DFT results

When aqueous Si–O scission in a Si(OSiH<sub>3</sub>)<sub>2</sub>F-OSiH<sub>3</sub> cluster used to model SiO<sub>2</sub> (H2O as the attacking species, H<sub>2</sub>PO<sub>4</sub>⁻ as the assisting anion) (microsolvated by 3 extra waters, 1 mol/L etchant, associative route) is calculated with ωB97M-V/C-PCM//B3LYP-D4 (remark: this method missed its lab check), the Gibbs free energy of the fourth transition state (Si-O bond cleavage) relative to the separated reactants at 25 °C is 57.0 kJ/mol and the G<sub>rel</sub> of the product complex (25 °C, reference: infinitely separated reactants) is 34.6 kJ/mol.
When the aqueous cleavage of the Hf-N bond of Hf(NH2)3-NHHf(NH2)3 (a cluster model of a nitrogen-rich nitride of Hf) by HF2⁻ (3 further explicit waters, etchant at 1 mol/L, a path on which the metal first binds the new group) is calculated with ωB97M-V/SMD//B3LYP-D4 (remark: this method missed its lab check; includes the metal's uptake of water; the metal may hold too few waters; forms with a further bridge, which can be much lower, were left out), the Gibbs free energy of the fourth transition state (Hf-N bond cleavage) relative to the separated reactants at 25 °C is -375.9 kJ/mol and the G<sub>rel</sub> of the product complex (25 °C, reference: infinitely separated reactants) is -426.6 kJ/mol.
We ran ωB97M-V/C-PCM//B3LYP-D4 on the reaction in water of the OH⁻ anion with the silicon nitride model compound SiF<sub>3</sub>-NHSiH<sub>3</sub> to break the Si–N bond (microsolvated by 3 extra waters, 1 mol/L etchant, associative route) (remark: this method missed its lab check) and found that its Gibbs free energy of the fourth transition state (Si-N bond cleavage) relative to the separated reactants at 25 °C is -41.4 kJ/mol and its G<sub>rel</sub> of the product complex (25 °C, reference: infinitely separated reactants) is -100.4 kJ/mol.
We ran PBE0-D3(BJ)/SMD//B3LYP-D4 on the aqueous cleavage of the Si-N bond of Si(NH2)3-NHSiH3 (a cluster model of silicon nitride) by water (helped by acetic acid) (3 further explicit waters, etchant at 1 mol/L, associative path) (remark: this method missed its lab check) and found that its Gibbs free energy of the fourth transition state (Si-N bond cleavage) relative to the separated reactants at 25 °C is -8.4 kJ/mol and its G<sub>rel</sub> of the product complex (25 °C, reference: infinitely separated reactants) is -98.2 kJ/mol.